{"formula": "the reaction Mo(C2H5)Cl3* + H* → MoCl3* + C2H6* on Mo(110)", "xc": "RPBE//rev-vdW-DF2", "remark": "a bond is so stretched that an adsorbate may be little more than its pieces; further bonds break past the saddle", "ΔE‡ from the separately adsorbed reactants [eV]": 0.98}
{"formula": "reaction Rh(acac)(CO)2* + O* → Rh(acac)(CO)* + CO2* on Rh(211)", "case": "acac: acetylacetonate", "xc": "RPBE//rev-vdW-DF2", "remark": "the path may rise further; only an estimate, as no saddle converged", "ΔE‡ from the separately adsorbed reactants [eV]": 2.47}
{"formula": "elementary step *RhCl(PF₃)₂ + *Al → *Rh(PF₃)₂ + *AlCl on the Al–Rh-terminated (110) surface of RhAl", "xc": "RPBE//rev-vdW-DF2", "ΔE‡ from the separately adsorbed reactants [eV]": 0.24}
{"formula": "SiF* + H* → HF* + Si* on Ir(111)", "xc": "optB88-vdW//rev-vdW-DF2", "remark": "the same calculation in rev-vdW-DF2 missed its lab check", "ΔE‡ from the separately adsorbed reactants [eV]": 2.34}
{"formula": "CH₃C(O)CHCCHC* + O* → CH₂C(O)CHCCHC* + OH* on Ru(0001)", "xc": "rev-vdW-DF2", "remark": "this method missed its lab check; the barrier may be too low, as DFT didn't follow the whole path", "ΔE‡ from the separately adsorbed reactants [eV]": 1.53}
{"formula": "surface reaction Mo(OH)Cl₄* + H* → MoCl₄* + H₂O* on the Si-terminated (112) surface of tetragonal MoSi₂", "xc": "r2SCAN+rVV10//rev-vdW-DF2", "remark": "the same calculation in rev-vdW-DF2 missed its lab check; the surface itself rearranges; the saddle is only one stage's, and another may be higher; DFT didn't follow the whole path", "ΔE‡ from the separately adsorbed reactants [eV]": 1.78}
{"formula": "reaction Ti(CH3)* + H* → Ti* + CH4* on Si-terminated C49-TiSi2(021) (axes a < c < b)", "xc": "rev-vdW-DF2", "remark": "this method missed its lab check; the saddle is only one stage's, and another may be higher; DFT didn't follow the whole path", "ΔE‡ from the separately adsorbed reactants [eV]": 0.95}
{"formula": "the reaction Ir(Me-amd)* + H* → Ir* + HMe-amd* on Al/Ir-terminated IrAl(110)", "case": "HMe-amd: N,N'-dimethylacetamidine, Me-amd: N,N'-dimethylacetamidinate", "xc": "RPBE//rev-vdW-DF2", "ΔE‡ from the separately adsorbed reactants [eV]": 1.69}
{"formula": "NH₂* + O* → NH* + OH* on Si-terminated Mo₃Si(110)", "xc": "r2SCAN+rVV10//rev-vdW-DF2", "remark": "the same calculation in rev-vdW-DF2 missed its lab check; a lower minimum lies just before the saddle", "ΔE‡ from the separately adsorbed reactants [eV]": 0.63}
{"formula": "removal of one Cl from adsorbed cyclopentadienyltitanium trichloride by AlI₂* to give CpTiCl2* and AlClI₂* on Al-terminated Al₃Ti(110)", "xc": "RPBE//rev-vdW-DF2", "remark": "the program warned about an electronic state; the path may rise further; only an estimate, as no saddle converged", "ΔE‡ from the separately adsorbed reactants [eV]": 0.41}
{"formula": "Al(CH₃)₂* + ScI₃* -> Al(CH₃)₂I* + ScI₂* on Al/Sc-terminated Al₃Sc (111)", "xc": "r2SCAN+rVV10//rev-vdW-DF2", "remark": "the same calculation in rev-vdW-DF2 missed its lab check; the saddle is only one stage's, and another may be higher; the barrier may be too low, as DFT didn't follow the whole path; DFT didn't follow the whole path; the top lies below the separated reactants or products", "ΔE‡ from the separately adsorbed reactants [eV]": 0.51}
{"formula": "CH₂NC(CH₃)NC* + O* → CHNC(CH₃)NC* + OH* on Ni(111)", "xc": "rev-vdW-DF2", "remark": "this method missed its lab check", "ΔE‡ from the separately adsorbed reactants [eV]": 1.18}
{"formula": "the reaction CH3NC(CH3)NCHO* + O* → CH3NC(CH3)NCO* + OH* on Cu(111)", "xc": "rev-vdW-DF2", "remark": "this method missed its lab check", "ΔE‡ from the separately adsorbed reactants [eV]": 1.35}
{"formula": "CH₂CHCH₂* + O* → CH₂CHCH* + OH* on Co(0001)", "xc": "rev-vdW-DF2", "remark": "this method missed its lab check", "ΔE‡ from the separately adsorbed reactants [eV]": 1.13}